Simulation summary

monoclinic Ge₃C₅ (space group Cm) by PBE0@PBE (remark: doubtful: the step to a band edge, which was taken from another method's bands, may not hold here) => calculated Eg (direct) 1.581 eV
Pb2CuTeO6 (space group I4/m) by DFT-PBEsol => mean atomic volume 12.9 Å³ per atom
trigonal MgZnTe₂ (space group P3m1), -1.2% (0001) biaxial strain by CHGNet 0.3.0 (machine-learned potential) => mean atomic volume 31.6 Å³ per atom
tetragonal Cs₂AuBiI₆ (space group P4/mmm) by DFT (LDA) (remark: doubtful) => average DOS within approximately ±0.2 eV of the Fermi level 0.149 states/eV per atom